Relaxed structures from a DFT study of these cases:
- N on O's site near the interface of amorphous HfO2 on amorphous InGaZn4O7
- N on O's site with added H near the interface of amorphous HfO2 on amorphous InGaZn4O7

They can include metastable forms and reference structures, such as a clean host or a free molecule. Learned potentials proposed many of the starting structures, and made any amorphous part.

A periodic cell (Ga11Hf40In11NO156Zn44, charge +4, net moment 1 μB), relaxed in HSE06:
263
Lattice="11 0 0 0 11 0 0 0 26.5684" pbc="T T T"
O 4.394 8.579 0.084
O 2.911 6.488 0.596
O 10.903 7.136 0.563
In 1.502 2.497 0.814
O 9.68 9.532 0.829
O 6.758 8.998 0.901
Zn 0.161 10.796 0.991
Zn 7.271 7.109 1.066
O 6.1 5.556 1.284
Zn 2.791 8.395 1.284
Zn 5.817 1.76 1.433
O 1.34 4.465 1.397
In 7.96 10.545 1.522
O 5.072 10.955 1.525
O 1.776 9.93 1.598
O 10.833 1.59 1.943
Zn 4.344 6.013 1.91
Zn 3.252 0.008 2.239
O 7.75 1.438 2.242
Zn 10.108 7.972 2.163
O 2.563 1.815 2.466
Zn 5.53 9.195 2.457
O 5.287 3.224 2.557
O 8.82 4.102 2.572
Zn 6.84 4.305 2.614
Ga 9.258 2.349 2.675
O 8.37 7.239 2.729
O 4.227 7.856 2.76
Zn 1.449 5.218 3.111
O 3.387 5.488 3.615
O 6.963 9.977 3.631
Zn 0.892 1.784 3.697
In 3.641 3.207 3.693
O 0.045 6.424 3.714
O 10.161 9.112 3.908
In 8.93 5.653 4.013
O 3.846 10.536 4.116
O 1.633 3.512 4.294
Zn 8.094 8.595 4.341
O 9.852 1.823 4.422
Ga 3.648 7.197 4.393
Zn 5.641 0.112 4.519
O 6.987 4.777 4.536
O 2.112 8.271 4.641
Zn 9.997 10.887 4.698
Ga 0.31 7.909 4.777
O 4.897 2.027 5.03
O 1.101 0.237 5.184
Ga 2.568 9.981 5.242
Zn 6.274 3.297 5.467
Zn 0.756 4.61 5.607
O 8.065 7.118 5.581
O 9.816 4.879 5.77
O 4.854 7.345 5.754
Zn 6.35 6.087 5.871
Zn 9.385 2.976 6.027
O 8.87 10.417 6.194
O 10.934 7.921 6.563
O 5.831 10.775 6.608
Ga 0.939 1.246 6.744
Zn 4.343 1.37 6.706
O 1.964 5.659 6.683
O 7.637 2.311 6.759
O 0.263 2.906 6.81
O 5.338 4.547 6.858
Ga 7.592 0.425 6.955
Zn 5.056 8.842 6.962
O 3.124 9.553 6.956
In 9.284 6.512 7.192
O 2.605 1.128 7.537
Zn 3.681 5.282 7.459
Zn 10.043 9.46 7.503
Zn 1.475 7.251 7.835
O 10.953 0.234 7.976
Zn 1.019 4.216 8.101
O 7.703 5.293 8.051
O 5.088 1.983 8.433
In 6.463 3.566 8.411
O 10.898 5.817 8.456
Ga 2.388 10.385 8.512
O 9.007 8.18 8.565
O 5.993 8.238 8.711
O 7.506 0.048 8.815
Zn 5.565 0.148 8.813
O 2.734 4.035 8.941
O 3.289 6.846 8.964
O 1.262 8.939 9.001
Zn 3.233 2.206 9.283
O 10.966 2.885 9.543
In 6.781 6.349 9.521
O 4.016 10.303 9.48
Ga 0.098 0.946 9.664
Zn 4.274 8.339 9.726
In 7.743 9.152 9.885
O 1.849 0.617 10.027
O 5.396 4.82 10.029
Ga 10.39 5.695 10.167
O 7.209 2.85 10.438
Zn 7.918 1.097 10.478
N 10.769 3.759 10.509
In 3.282 5.398 10.463
O 8.663 5.701 10.756
O 9.813 0.54 10.871
In 0.447 8.63 10.852
O 3.93 2.002 11.146
O 0.543 6.585 11.243
O 6.935 7.58 11.202
O 9.44 8.694 11.311
Zn 5.467 3.23 11.39
O 7.245 10.578 11.513
In 3.49 10.899 11.534
O 10.162 3.345 11.592
Zn 8.229 4.022 11.603
O 4.488 8.984 11.653
O 2.256 4.493 12.069
O 1.797 9.62 12.133
O 3.999 6.506 12.161
Zn 8.65 7.085 12.211
Zn 2.499 2.605 12.322
Ga 5.485 7.613 12.348
Zn 10.327 1.589 12.444
Zn 8.915 10.151 12.493
Zn 2.909 8.112 12.854
Zn 0.817 5.519 13.015
O 1.067 1.528 13.123
O 5.229 3.952 13.197
Zn 6.212 10.812 13.229
O 4.327 0.337 13.441
O 8.197 4.052 13.5
Zn 3.6 5.026 13.498
Zn 1.048 10.595 13.664
O 6.541 1.713 13.795
O 9.632 6.494 13.755
O 6.37 6.983 13.781
O 9.189 0.969 13.869
O 1.509 7.152 13.891
O 10.305 9.707 13.886
Zn 6.534 5.04 14.094
O 3.034 2.825 14.245
O 7.331 9.563 14.279
Ga 8.111 2.365 14.377
O 0.203 4.154 14.447
Zn 10.771 7.915 14.422
O 3.833 8.548 14.593
Hf 4.875 2.342 14.714
Hf 1.171 2.487 15.079
Hf 9.486 5.08 15.225
Zn 3.764 10.441 15.176
O 1.842 0.126 15.331
O 3.193 5.603 15.269
Hf 8.951 10.321 15.369
Hf 6.862 7.851 15.563
O 7.511 5.698 15.718
Hf 2.567 7.485 15.73
O 8.708 3.272 15.854
O 5.232 3.865 16.061
O 8.73 8.297 16.057
O 4.842 0.903 16.151
O 0.72 8.156 16.207
O 7.829 0.75 16.313
O 10.918 1.841 16.451
O 2.088 3.291 16.718
O 6.046 9.327 16.811
O 10.259 10.099 16.832
O 9.963 5.997 16.902
O 5.642 6.833 16.91
Hf 3.47 4.715 17.048
O 3.046 9.19 17.044
Hf 1.302 10.38 17.183
Hf 9.024 2.078 17.526
Hf 6.64 4.946 17.483
Hf 6.069 0.29 17.588
O 3.105 6.664 17.611
Hf 10.229 7.931 17.596
Hf 4.655 8.219 18.005
O 2.108 0.836 18.17
O 7.54 3.32 18.29
O 10.277 3.608 18.306
Hf 0.992 2.445 18.398
O 4.914 4.602 18.511
O 10.385 1.011 18.652
O 7.762 6.13 18.735
O 7.743 0.706 18.819
O 0.558 9.192 18.794
O 8.805 8.764 18.901
O 4.963 10.116 18.853
O 2.333 4.114 19.071
O 5.289 1.72 19.169
O 0.112 6.589 19.16
Hf 9.482 5.153 19.314
O 5.573 7.593 19.742
Hf 9.373 10.659 19.695
Hf 4.218 3.432 20.063
Hf 1.617 5.662 20.291
Hf 7.647 7.782 20.267
Hf 7.217 2.163 20.446
Hf 4.431 0.156 20.46
O 0.732 2.221 20.496
O 8.62 3.747 20.596
O 2.659 7.494 20.596
Hf 1.236 8.983 20.646
O 2.476 10.524 20.59
O 10.853 4.759 20.887
O 8.966 1.226 20.954
O 8.904 6.494 21.011
O 3.418 1.858 21.077
O 5.883 3.617 21.092
O 10.879 10.457 21.108
O 3.42 4.939 21.266
O 8.331 9.595 21.268
O 6.201 0.586 21.361
Hf 10.109 2.797 21.595
Hf 4.655 7.472 21.634
Hf 1.647 0.975 21.822
O 4.699 9.553 21.761
O 10.966 7.962 22.06
O 6.666 8.08 22.125
O 1.338 5.881 22.406
O 5.708 5.979 22.548
Hf 10.061 5.962 22.602
O 7.572 2.514 22.706
Hf 6.52 10.107 22.711
O 1.602 3.111 22.885
O 1.661 9.619 22.899
Hf 9.851 9.892 22.866
O 10.868 1.185 22.964
Hf 6.459 4.164 23.042
Hf 2.821 4.556 23.19
O 10.197 3.959 23.27
O 3.55 7.378 23.333
O 8.181 5.503 23.483
Hf 1.5 7.655 23.514
O 4.556 3.512 23.645
O 8.242 10.878 23.58
O 2.55 0.904 23.659
O 8.858 8.223 23.723
Hf 7.056 7.149 24.056
O 5.67 0.589 24.189
Hf 0.396 2.486 24.549
O 10.897 6.707 24.532
O 6.008 8.925 24.47
Hf 7.662 1.528 24.64
O 10.794 9.655 24.689
Hf 4.046 1.863 24.845
O 2.391 5.729 24.81
Hf 1.854 10.432 24.872
O 7.146 3.597 25.016
Zn 9.055 4.149 24.998
O 9.461 2.075 25.133
O 5.572 6.083 25.16
O 2.131 8.442 25.291
Hf 3.902 7.151 25.411
O 2.328 2.937 25.476
Hf 9.807 8.129 25.658
O 3.612 0.026 25.775
O 10.9 4.125 25.777
O 8.126 7.08 25.877
O 0.833 0.874 25.967
Hf 5.501 10.184 26.065
O 7.19 0.401 26.291
Zn 5.848 4.394 26.272
O 5.058 2.591 26.375
Hf 1.038 5.667 26.385

A periodic cell (Ga11Hf40In11NO156Zn44, charge +3), relaxed in HSE06:
263
Lattice="11 0 0 0 11 0 0 0 26.5684" pbc="T T T"
O 4.374 8.574 0.122
O 2.904 6.478 0.62
O 10.893 7.125 0.554
In 1.482 2.488 0.836
O 9.672 9.515 0.831
O 6.732 8.98 0.927
Zn 0.156 10.778 1.001
Zn 7.268 7.098 1.079
O 6.094 5.546 1.296
O 1.311 4.457 1.423
Zn 2.802 8.371 1.375
Zn 5.82 1.757 1.453
In 7.948 10.518 1.54
O 5.075 10.949 1.533
O 1.782 9.924 1.596
O 10.829 1.578 1.952
Zn 4.348 6.013 1.95
Zn 3.25 0.014 2.237
O 7.753 1.425 2.233
Zn 10.114 7.938 2.176
O 2.558 1.817 2.482
Zn 5.503 9.167 2.496
O 5.3 3.217 2.581
O 8.823 4.1 2.587
Zn 6.842 4.318 2.646
Ga 9.252 2.344 2.677
O 8.366 7.221 2.733
O 4.207 7.821 2.84
Zn 1.429 5.193 3.154
O 3.389 5.446 3.619
O 6.967 9.963 3.634
Zn 0.885 1.797 3.719
In 3.643 3.2 3.712
O 0.04 6.458 3.671
O 10.157 9.112 3.907
In 8.953 5.65 4.04
O 3.863 10.537 4.1
O 1.635 3.512 4.333
Zn 8.097 8.577 4.349
O 9.846 1.818 4.42
Zn 5.654 0.104 4.53
Ga 3.604 7.114 4.503
O 7.018 4.767 4.572
O 2.111 8.286 4.613
Zn 9.991 10.882 4.688
Ga 0.317 7.912 4.78
O 4.903 2.006 5.031
O 1.107 0.223 5.162
Ga 2.587 9.976 5.225
Zn 6.271 3.284 5.47
O 8.119 7.106 5.584
Zn 0.86 4.64 5.727
O 9.887 4.884 5.785
O 4.905 7.328 5.776
Zn 9.394 2.993 6.013
Zn 6.406 6.058 5.962
O 8.874 10.43 6.193
O 2.139 5.901 6.413
O 10.943 7.924 6.565
O 5.844 10.774 6.613
Ga 0.94 1.207 6.729
Zn 4.351 1.357 6.712
O 7.647 2.32 6.761
O 0.285 2.877 6.76
O 5.295 4.485 6.85
O 3.145 9.575 6.944
Ga 7.6 0.435 6.963
Zn 5.064 8.834 6.973
In 9.335 6.502 7.221
Zn 3.643 5.268 7.424
O 2.605 1.136 7.524
Zn 10.047 9.462 7.496
Zn 1.528 7.245 7.788
O 7.624 5.347 7.941
O 10.975 0.206 7.976
Zn 0.861 3.971 8.266
O 5.078 1.969 8.444
In 6.441 3.566 8.412
O 10.993 5.757 8.428
O 8.996 8.188 8.537
Ga 2.378 10.406 8.508
O 5.997 8.258 8.742
Zn 5.572 0.139 8.83
O 7.515 0.059 8.82
O 2.683 4.056 8.873
O 3.299 6.858 8.962
O 1.301 8.929 8.972
Zn 3.225 2.228 9.274
O 10.66 2.862 9.475
In 6.808 6.352 9.51
O 4.001 10.319 9.488
Ga 0.075 1.028 9.645
Zn 4.271 8.355 9.747
In 7.763 9.156 9.887
O 1.831 0.66 10.011
O 5.389 4.836 10.01
Ga 10.547 5.502 10.185
O 7.181 2.858 10.424
In 3.268 5.413 10.445
Zn 7.95 1.125 10.47
N 0.075 3.648 10.634
O 8.757 5.685 10.633
In 0.495 8.601 10.811
O 9.835 0.561 10.908
O 3.895 2.051 11.146
O 0.584 6.576 11.238
O 7.003 7.546 11.211
O 9.495 8.707 11.269
Zn 5.462 3.249 11.393
Zn 8.307 4.021 11.527
O 7.291 10.581 11.511
In 3.479 10.942 11.533
O 10.166 3.43 11.678
O 4.558 9.044 11.665
O 2.327 4.568 12.113
O 4.027 6.564 12.124
Zn 8.786 7.048 12.099
O 1.822 9.621 12.117
Zn 2.398 2.669 12.262
Ga 5.532 7.642 12.326
Zn 9.04 10.232 12.395
Zn 10.319 1.71 12.462
Zn 2.943 8.135 12.866
Zn 0.831 5.535 13.022
O 1.064 1.526 13.132
O 5.236 3.965 13.201
Zn 6.222 10.807 13.198
O 4.334 0.36 13.434
O 8.194 4.072 13.462
Zn 3.651 5.09 13.496
Zn 1.038 10.6 13.64
O 9.655 6.486 13.722
O 6.539 1.716 13.771
O 6.31 6.992 13.808
O 9.187 0.975 13.867
O 1.514 7.182 13.901
O 10.295 9.71 13.871
Zn 6.56 5.06 14.054
O 3.026 2.824 14.227
Ga 8.107 2.387 14.331
O 7.26 9.569 14.328
Zn 10.764 7.924 14.413
O 0.223 4.17 14.471
O 3.816 8.576 14.63
Hf 4.865 2.346 14.684
Hf 1.183 2.494 15.072
Hf 9.483 5.083 15.202
Zn 3.758 10.468 15.164
O 1.833 0.106 15.326
O 3.201 5.628 15.268
Hf 8.912 10.323 15.329
Hf 6.834 7.855 15.567
O 7.505 5.691 15.711
Hf 2.547 7.502 15.746
O 8.729 3.26 15.822
O 8.718 8.286 16.03
O 4.837 0.912 16.145
O 5.22 3.864 16.059
O 0.698 8.178 16.216
O 7.81 0.747 16.312
O 10.941 1.829 16.46
O 2.095 3.293 16.724
O 6.022 9.321 16.833
O 10.211 10.109 16.819
O 9.956 6.002 16.884
O 5.624 6.827 16.924
Hf 3.475 4.717 17.032
O 3.003 9.184 17.092
Hf 1.258 10.395 17.174
Hf 9.022 2.067 17.501
Hf 6.631 4.94 17.466
Hf 6.06 0.286 17.579
O 3.087 6.655 17.622
Hf 10.188 7.938 17.577
Hf 4.632 8.22 18.017
O 2.092 0.832 18.173
O 7.537 3.309 18.26
O 10.27 3.61 18.293
Hf 0.988 2.448 18.396
O 4.909 4.596 18.51
O 10.378 1.017 18.654
O 7.754 6.121 18.731
O 7.739 0.694 18.816
O 0.472 9.232 18.816
O 8.759 8.758 18.882
O 4.95 10.118 18.862
O 2.321 4.109 19.087
O 5.286 1.72 19.175
O 0.101 6.593 19.154
Hf 9.475 5.148 19.306
Hf 9.382 10.64 19.678
O 5.558 7.586 19.751
Hf 4.215 3.438 20.061
Hf 1.605 5.67 20.281
Hf 7.632 7.777 20.267
Hf 7.211 2.145 20.432
Hf 4.42 0.155 20.462
O 0.718 2.229 20.507
O 8.604 3.737 20.579
O 2.644 7.507 20.589
Hf 1.22 8.992 20.644
O 2.462 10.532 20.589
O 8.957 1.21 20.946
O 10.841 4.759 20.883
O 8.89 6.489 21.012
O 3.41 1.864 21.077
O 5.88 3.602 21.099
O 10.872 10.467 21.127
O 3.437 4.976 21.253
O 8.337 9.576 21.26
O 6.191 0.579 21.368
Hf 10.083 2.788 21.595
Hf 4.642 7.46 21.638
Hf 1.64 0.986 21.823
O 4.677 9.548 21.768
O 10.953 7.969 22.058
O 6.647 8.082 22.133
O 1.33 5.888 22.397
O 5.709 5.97 22.559
Hf 10.056 5.958 22.599
O 7.592 2.51 22.709
Hf 6.487 10.107 22.729
O 1.641 3.14 22.917
O 1.673 9.611 22.899
Hf 9.825 9.874 22.858
O 10.869 1.213 22.962
Hf 6.465 4.15 23.042
Hf 2.848 4.598 23.183
O 10.202 3.959 23.266
O 3.535 7.332 23.335
O 8.175 5.495 23.489
Hf 1.488 7.657 23.515
O 8.226 10.869 23.576
O 2.529 0.912 23.671
O 4.559 3.513 23.657
O 8.838 8.215 23.725
Hf 7.037 7.139 24.061
O 5.662 0.585 24.192
O 10.886 6.705 24.524
O 5.978 8.911 24.484
Hf 0.411 2.489 24.552
Hf 7.662 1.516 24.652
O 10.79 9.637 24.676
O 2.382 5.716 24.831
Hf 4.036 1.867 24.858
Hf 1.847 10.428 24.877
O 7.142 3.587 25.021
Zn 9.055 4.138 24.99
O 9.462 2.07 25.127
O 5.556 6.082 25.176
O 2.133 8.438 25.286
Hf 3.883 7.152 25.439
O 2.327 2.916 25.522
Hf 9.796 8.12 25.66
O 3.607 0.02 25.776
O 10.897 4.118 25.78
O 8.112 7.077 25.881
O 0.817 0.858 25.969
Hf 5.489 10.172 26.09
O 7.197 0.368 26.289
Zn 5.845 4.389 26.281
O 5.067 2.578 26.383
Hf 1.035 5.653 26.407

A periodic cell (Ga11Hf40In11O157Zn44), relaxed in r2SCAN:
263
Lattice="11 0 0 0 11 0 0 0 26.5684" pbc="T T T"
O 4.373 8.574 0.138
O 10.897 7.101 0.537
O 2.933 6.447 0.651
O 9.705 9.488 0.832
In 1.527 2.468 0.881
O 6.733 8.961 0.948
Zn 7.303 7.1 1.122
Zn 0.171 10.761 1.058
O 6.15 5.534 1.287
Zn 5.854 1.778 1.496
O 1.282 4.443 1.46
Zn 2.88 8.331 1.537
O 1.863 9.923 1.473
O 5.143 10.962 1.523
In 7.979 10.495 1.588
O 10.863 1.556 1.969
Zn 4.416 5.965 2.011
Zn 3.307 0.006 2.217
O 7.784 1.448 2.211
Zn 10.159 7.899 2.202
O 2.631 1.802 2.507
O 5.333 3.251 2.576
O 8.87 4.107 2.604
Zn 5.526 9.127 2.596
Ga 9.287 2.345 2.725
Zn 6.893 4.329 2.687
O 8.4 7.216 2.752
O 4.254 7.748 2.894
Zn 1.462 5.162 3.213
O 3.443 5.38 3.617
O 0.084 6.484 3.623
O 7.063 9.959 3.595
Zn 0.938 1.81 3.74
In 3.722 3.169 3.82
O 10.225 9.124 3.907
O 4.002 10.468 4.025
In 9.024 5.645 4.101
O 9.912 1.826 4.45
O 1.679 3.518 4.359
Zn 8.173 8.602 4.396
Zn 5.773 0.155 4.492
O 2.171 8.293 4.505
O 7.061 4.814 4.604
Ga 3.581 6.967 4.678
Zn 10.091 10.895 4.705
Ga 0.388 7.914 4.777
O 1.25 0.228 5.07
O 5.016 1.964 5.074
Ga 2.707 9.947 5.168
Zn 6.371 3.281 5.485
O 8.26 7.144 5.623
O 10.018 4.881 5.828
O 5.029 7.361 5.764
Zn 1.02 4.653 5.862
Zn 9.544 2.971 6.132
Zn 6.486 6.076 6.065
O 2.381 6.051 6.212
O 8.971 10.427 6.205
O 5.977 10.718 6.475
Ga 1.182 1.226 6.648
O 0.135 7.89 6.594
O 7.729 2.337 6.747
O 0.497 2.885 6.73
O 5.271 4.42 6.833
Zn 4.675 1.227 6.856
O 3.141 9.419 6.92
Ga 7.652 0.43 6.976
Zn 5.219 8.89 6.951
In 9.44 6.504 7.286
Zn 10.178 9.454 7.419
O 2.836 1.121 7.455
Zn 3.641 5.208 7.467
Zn 1.963 7.601 7.594
O 0.423 10.968 7.844
O 7.561 5.484 7.89
In 6.481 3.608 8.402
O 10.833 5.516 8.544
Ga 2.507 10.466 8.478
O 5.213 1.939 8.597
Zn 0.58 3.714 8.562
O 9.311 8.249 8.678
O 6.082 8.322 8.704
O 7.713 0.183 8.819
O 3.474 6.849 8.847
O 2.531 4.044 8.87
O 10.215 2.367 8.976
O 1.642 8.917 9.147
Zn 3.301 2.278 9.24
Ga 0.15 0.894 9.48
In 6.672 6.393 9.536
O 4.149 10.44 9.489
Zn 4.288 8.475 9.688
Zn 5.886 0.499 9.752
In 7.78 9.223 9.798
Zn 8.605 1.68 9.851
O 1.905 0.8 9.984
O 5.309 4.827 10.041
Ga 10.385 5.668 10.282
O 7.187 2.888 10.408
In 3.19 5.46 10.394
O 8.591 5.789 10.708
In 0.272 8.749 10.679
O 9.98 0.368 10.836
O 3.937 2.047 11.169
O 0.553 6.737 11.206
O 6.843 7.633 11.243
O 10.927 4.139 11.313
O 6.951 10.71 11.328
Zn 5.447 3.282 11.384
O 9.287 8.787 11.391
In 3.358 10.938 11.508
O 9.797 3.245 11.551
Zn 8.094 4.15 11.599
O 4.384 9.053 11.704
O 2.333 4.52 12.077
O 3.899 6.575 12.142
O 1.67 9.668 12.115
Zn 8.536 7.16 12.201
Zn 8.775 10.451 12.247
Zn 10.355 1.625 12.316
Zn 2.455 2.631 12.296
Ga 5.388 7.666 12.354
Zn 2.753 8.136 12.799
Zn 0.759 5.468 12.865
Zn 6.078 10.811 13.097
O 1.008 1.588 13.169
O 5.135 3.934 13.226
O 4.223 0.401 13.479
O 8.076 4.138 13.534
Zn 3.577 5.124 13.481
Zn 0.926 10.618 13.628
O 9.077 0.927 13.71
O 6.475 1.699 13.78
O 9.48 6.529 13.763
O 6.181 6.95 13.826
O 1.431 7.096 13.903
O 10.206 9.712 13.889
Zn 6.398 5.03 14.135
Ga 8.07 2.383 14.242
O 2.938 2.838 14.298
Zn 10.726 7.926 14.263
O 7.096 9.549 14.287
O 0.139 4.248 14.471
O 3.724 8.538 14.637
Hf 4.792 2.301 14.677
Hf 1.077 2.591 15.055
Hf 9.38 5.108 15.196
Hf 8.782 10.263 15.236
Zn 3.693 10.427 15.157
O 3.165 5.638 15.275
O 1.793 10.996 15.299
Hf 6.69 7.836 15.562
O 8.831 3.167 15.742
O 7.405 5.643 15.763
Hf 2.442 7.5 15.753
O 8.575 8.252 16.016
O 5.153 3.84 16.076
O 4.752 0.906 16.18
O 0.575 8.188 16.18
O 7.732 0.73 16.255
O 10.99 1.623 16.426
O 1.957 3.369 16.752
O 5.894 9.315 16.806
O 10.015 10.106 16.822
Hf 3.422 4.711 17.018
O 9.819 5.968 16.976
O 5.517 6.809 16.952
O 2.876 9.16 17.146
Hf 1.071 10.522 17.116
Hf 9.007 1.985 17.434
Hf 6.563 4.905 17.508
Hf 10.081 7.96 17.516
Hf 6.014 0.268 17.554
O 2.979 6.613 17.654
Hf 4.514 8.222 18.029
O 2.074 0.841 18.161
O 7.488 3.224 18.166
O 10.243 3.56 18.219
Hf 0.972 2.438 18.448
O 4.842 4.573 18.538
O 10.386 0.979 18.636
O 7.732 0.641 18.774
O 7.684 6.044 18.785
O 0.302 9.286 18.8
O 8.65 8.717 18.856
O 4.92 10.102 18.876
O 0.121 6.628 19.146
O 5.264 1.702 19.176
O 2.286 4.051 19.153
Hf 9.507 5.157 19.226
Hf 9.373 10.579 19.643
O 5.511 7.569 19.749
Hf 4.192 3.41 20.087
Hf 1.61 5.67 20.266
Hf 7.592 7.732 20.27
Hf 7.212 2.119 20.366
Hf 4.404 0.13 20.478
O 0.685 2.19 20.541
O 8.604 3.708 20.472
O 2.644 7.53 20.566
Hf 1.168 8.963 20.56
O 2.437 10.488 20.558
O 10.844 4.738 20.834
O 8.943 1.17 20.899
O 8.905 6.475 20.988
O 3.381 1.827 21.104
O 5.884 3.562 21.095
O 10.879 10.469 21.123
O 3.472 5.017 21.241
O 8.351 9.543 21.249
O 6.199 0.572 21.357
Hf 10.021 2.772 21.596
Hf 4.63 7.436 21.636
Hf 1.606 0.913 21.84
O 4.662 9.544 21.793
O 10.95 7.987 22.03
O 6.633 8.073 22.133
O 1.333 5.903 22.372
O 5.721 5.945 22.54
Hf 10.071 5.956 22.578
O 7.704 2.548 22.672
Hf 6.499 10.106 22.732
O 1.666 9.653 22.92
Hf 9.84 9.878 22.859
O 10.849 1.212 22.968
O 1.677 3.185 22.951
Hf 6.495 4.135 23.026
O 10.212 3.97 23.239
Hf 2.885 4.637 23.188
O 3.529 7.294 23.335
O 8.185 5.504 23.474
Hf 1.49 7.684 23.497
O 8.24 10.896 23.541
O 4.584 3.508 23.645
O 2.469 0.941 23.717
O 8.823 8.237 23.727
Hf 7.035 7.136 24.076
O 5.688 0.61 24.163
O 10.883 6.723 24.482
O 6.001 8.922 24.488
Hf 0.466 2.476 24.558
Hf 7.691 1.506 24.673
O 10.787 9.641 24.684
O 2.381 5.694 24.85
Hf 4.061 1.869 24.862
Hf 1.857 10.424 24.943
O 7.167 3.588 25.005
Zn 9.088 4.133 24.969
O 9.492 2.072 25.121
O 5.552 6.077 25.172
O 2.136 8.417 25.279
Hf 3.869 7.14 25.485
O 2.37 2.909 25.566
O 10.926 4.118 25.747
Hf 9.8 8.117 25.667
O 3.645 0.017 25.767
O 8.111 7.069 25.885
O 0.82 0.857 25.989
Hf 5.521 10.155 26.131
O 7.271 0.313 26.264
Zn 5.888 4.383 26.298
O 5.128 2.557 26.371
Hf 1.06 5.63 26.45
